Computed values

Hf4InAlC2 (space group P-6m2) by DFT-PBEsol => mean atomic volume 17 Å³/atom
GeSSe (space group Pc, No. 7) by PET-OMAD-S (machine-learned potential) => mean atomic volume 25 Å³/atom